MgCoZn₁₂ (C2/m, monoclinic)
functional: BEEF-vdW
electronic DOS in a window of about ±0.4 eV centered on the Fermi energy: 0.266 states/eV per atom

WMoGeSi₃ (P4/mmm, tetragonal)
functional: HSE06
electronic DOS in a window of about ±0.4 eV centered on the Fermi energy: 0.073 states/eV per atom

LiUFe₄P₄ (Cmmm, orthorhombic)
functional: HISS
electronic DOS in a window of about ±0.4 eV centered on the Fermi energy: 0.304 states/eV per atom

Nb₉SeS₈ (Cc, monoclinic), intermediate pair configuration
functional: r2SCAN
electronic DOS in a window of about ±0.4 eV centered on the Fermi energy: 0.588 states/eV per atom
pair binding energy (negative = bound): 0.032 eV